## amorphous InGaZnO4 with a low mass density of 5.24 g cm⁻³, Zn atom (bonded to 4 O at 1.89 to 2.01 Å), defect-free, melt-quenched sample 8
LAK on r2SCAN geometries results
remark: such values missed their lab check; a learned potential made the glass
electric quadrupole interaction constant C_Q(⁶⁷Zn): 22.8 MHz

## (111)-oriented bixbyite-phase In2O3 with HBr adsorbed on its previously bare surface at an areal density of 1.7 nm⁻², 1.78 nm² surface cell
r2SCAN+rVV10 results
mean net atomic charge (Bader) before modification, surface In that gains 1 added Br neighbours: 1.89 e
avg. Bader partial charge, surface In carrying 1 added Br, after modification: 1.91 e
average backbond length to O before the modification for surface In bound to 1 of the added Br (intact backbonds only): 2.152 Å
⟨d(In–O)⟩ of the intact back bonds after modification for surface In bonded to 1 of the added Br atoms: 2.187 Å